Simulation summary

Q: What does rev-vdW-DF2 give for EtCp adsorbed on Ni/Si-terminated NiSi(111)?
A: The shortest adsorbate-to-substrate C–Si bond distance is 1.92 Å and the longest intra-adsorbate C-C bond length is 1.55 Å.

Q: What does rev-vdW-DF2 give for HCHO* on Si-terminated CoSi2(111)?
A: The shortest adsorbate-to-substrate C–Si bond distance is 1.99 Å, the shortest adsorbate-to-substrate O–Si bond distance is 1.76 Å, the shortest adsorbate-to-substrate O–Co bond distance is 2.05 Å, the r(C–H) within the adsorbate is 1.10 Å and the r(C–O) within the adsorbate is 1.47 Å.